First-principles data

Q: What does PET-OMAD-S (machine-learned potential) give for Al8Cu3Ir in P422, #89 (remark: doubtful: the cell and its end members may not have kept one structure)?
A: The ΔE_mix vs. I4/mcm Al2Cu and I4/mcm Al2Ir is 2.244 meV per atom.